formula & case & functional & remark & result \\
\hline
*AlH(CH$_{3}$)$_{2}$Br + *ScBr$_{2}$ → *Al(CH$_{3}$)$_{2}$Br + *ScHBr$_{2}$ on the mixed Al/Sc-terminated Al$_{3}$Sc(111) surface & - & rev-vdW-DF2 & this method missed its lab check; the saddle is only one stage's, and another may be higher; the barrier may be too low, as DFT didn't follow the whole path; DFT didn't follow the whole path; the top lies below the separated reactants or products & activation barrier from the separately adsorbed reactants -0.04 eV \\
gaseous Al(iPr)Cl2 & name: dichloro(isopropyl)aluminium & ωB97X-D3(BJ) & - & Al-C distance (center to ligand) 1.939 Å; Al-Cl distance (center to ligand) 2.090 Å; C-Al-Cl angle 122 degrees; Cl-Al-Cl angle 117 degrees \\
δ-gallium & r2SCAN structure & r2SCAN with spin–orbit coupling + Boltzmann transport with a constant mean free path & the same calculation in r2SCAN missed its lab check; the mean Hall coefficient's sign depends on the scattering that is assumed & ordinary weak-field Hall coefficient at 295 K (negative if electron-like) (field along a) -0.367 ×10⁻¹⁰ m³/C; ordinary weak-field Hall coefficient at 295 K (negative if electron-like) (field along c) -0.879 ×10⁻¹⁰ m³/C; ordinary weak-field Hall coefficient at 295 K (negative if electron-like) (averaged over directions) -0.538 ×10⁻¹⁰ m³/C \\
polar orthorhombic (Pca21) ZrO2 with Ga on 6.25% of the cation sites, Sc on 6.25% of the cation sites and compensating vacancies on 3.12% of the O sites & stress-free, one quasi-random Zr28Ga2Sc2O62 cell, uniform polarization reversal with the polar and spacer layers swapping roles & HSE06 on r2SCAN+rVV10 geometries & not checked against measurements; the polar phase is strongly distorted & switching barrier 47.8 meV per formula unit \\
gaseous ScCl3(OH2) & name: aquatrichloroscandium & ωB97M-V//ωB97X-D3(BJ) & not checked against measurements & vertical ionization energy 11.11 eV; adiabatic ionization energy 10.20 eV; vertical electron affinity 0.40 eV; adiabatic electron affinity 1.09 eV; anion vertical detachment energy 1.84 eV \\
dissociation of adsorbed Si$_{2}$H$_{6}$ into 2 adsorbed SiH$_{3}$ on the Ni/Si-terminated NiSi(111) surface & - & harmonic transition-state theory on optB88-vdW//rev-vdW-DF2 & the same calculation in rev-vdW-DF2 missed its lab check on barriers & log10 of the forward rate constant in s⁻¹ (200 °C) 6.9; log10 of the forward rate constant in s⁻¹ (300 °C) 8.0; log10 of the forward rate constant in s⁻¹ (400 °C) 8.7; log10 of the backward rate constant in s⁻¹ (300 °C, per site at unit coverages) -7.1; log10 of the reaction probability per collision from the gas (300 °C) -6.2 \\
amorphous InGaZnO4 (cooled at 270 K/ps) & Ga atom (bonded to 4 O; 3.98 Å from the defect) at interstitial H (charge -1; as H on metal; nearest metals Ga at 1.7 Å, Zn at 1.8 Å, Zn at 2.6 Å, In at 3.0 Å and Ga at 3.1 Å) & r2SCAN & such values missed their lab check; a learned potential made the glass; usually not the lowest form at this charge & quadrupole coupling C_Q of ⁷¹Ga 34.5 MHz; field-gradient asymmetry η 0.23 \\
V_O near the a-HfO$_{2}$/a-In$_{2}$O$_{3}$ interface & 0.6 Å into the amorphous In2O3 from interface 1, total charge +1, reaction: H in the O vacancy → the vacancy + H on a nearby anion & HSE06 & one path at one site in one model; an end point may not be fully relaxed; the products have a lower arrangement; not checked against measurements & reverse barrier 1.30 eV; reaction energy (final less initial state) -0.13 eV \\
CuCl$_{2}$ (001) surface & ligand transfer Cl* + Zn(C2H5)2 → C2H5* + ZnCl(C2H5), which hands C2H5 to a top Cu atom (originally bonded to 4 Cl), 1.67 nm² cell & r2SCAN+rVV10 & this method missed its lab check on barriers; a barrierless path may exist; a higher saddle may lie on the way; a lower magnetic state may exist; a spin crossing wasn't calculated & transition-state energy (relative to the separated reactants) 0.07 eV; reverse barrier (from the adsorbed products) 0.86 eV \\
CH$_{2}$C* dissociation into CH$_{2}$* and C* on the Co/Si-terminated CoSi(100) surface & - & harmonic transition-state theory on optB88-vdW//rev-vdW-DF2 & the same calculation in rev-vdW-DF2 missed its lab check on barriers & log10 of the forward rate constant in s⁻¹ (200 °C) -6.5; log10 of the forward rate constant in s⁻¹ (300 °C) -3.1; log10 of the forward rate constant in s⁻¹ (400 °C) -0.7 \\
freestanding corundum-type Al$_{2}$O$_{3}$ (α phase, R$\bar{3}$c) nanosheet with (01$\bar{1}$2) faces and a thickness of 14 cation layers & indexed on a 4.8 × 4.8 × 13.0 Å cell, bare & r2SCAN+rVV10 & this method missed its lab check & change from the bulk in the spacing between cation layers 7 and 8 (counted from the surface, mean of both faces) -0.1 % \\
Zr$_{2}$Al$_{2}$O$_{7}$ glass & reaction Zr-O + H2O → Zr-OH + H-O of one molecule with one Zr-O bond, at one 2.06 Å bond picked as typical, with the attacked Zr bonded to 8 O, and the leaving O to 3 Zr at angles of 111° and 121° to the bond & rev-vdW-DF2 on r2SCAN+rVV10 geometries & barely checked against measurements; a learned potential made the glass; other bonds change too; probably about 0.2 eV too low, to judge by coupled cluster on molecules; the search is unsure in glasses with a metal; the highest of 2 saddles; the attacked bond doesn't fully break; a higher saddle may lie on the way & transition-state energy (relative to the free gas and the empty glass) 2.02 eV \\
hydroxylated monoclinic HfO$_{2}$($\bar{1}$11) with 2.3 terminal and 2.3 bridging OH/nm² & reaction O-H* + SiMe3(OEt) → O-SiMe3* + EtOH (first ligand exchange), 1.31 nm² cell & rev-vdW-DF2//r2SCAN+rVV10 & not checked against measurements & adsorption energy before reaction (negative if bound) -1.02 eV; reaction energy (from the separated reactants to the separated products, at the best site found) -0.42 eV \\
glassy AlOF & reaction AlH* + F* + SiH4(g) → AlH2* + SiH3F(g) at a top Al atom (originally bonded to 4 F and 2 O), in a rebuilt form of the surface, 1.39 nm² cell & RPBE//r2SCAN+rVV10 & not checked against measurements; a state may be metastable; one site of one small amorphous model & reaction energy of the ligand's uptake 0.84 eV \\
bare Ge(100), with buckled dimers (p(2×2)) & surface Ge atom (bonded to 3 Ge, and to Cl of the adsorbate; 0.5 Å below the adsorbate-free surface's top heavy atom) beside reacted SiH2Cl2 (split into ClH2Si (on Ge) and Cl (on Ge)), coverage 0.78 per nm² & PBEsol ΔSCF on r2SCAN+rVV10 geometries & its lab check passed, but had no case like this; a 3p hole stands in for the 3d one; other products may be lower & core-level Ge 3d5/2 binding energy (from the vacuum level of the adsorbate-free surface, calibrated to one measured line) 34.27 eV; core-level Ge 3d5/2 binding-energy shift (relative to the substrate's own line) 0.44 eV \\
the aqueous cleavage of the Al-O bond of Al(OH)2(H2O)-OAl(OH)2(H2O) (a cluster model of Al2O3) by H2SO4 & 3 further explicit waters, etchant at 1 mol/L, its parts already together, a path on which the metal first binds the new group & PBE0-D3(BJ)/SMD//B3LYP-D4 & this method missed its lab check; the metal has fewer neighbors than in many solids, so may react far more easily than its film; the metal may hold too few waters; ωB97M-V's barriers on metals are below measured ones; forms with a further bridge, which can be much lower, were left out & Gibbs energy barrier at 25 °C (largest rise from the reactants or any minimum reached first) 61.6 kJ/mol; log10 of the Eyring rate per bond in s⁻¹ (25 °C, 1 mol/L of preassociated etchant) 2.0 \\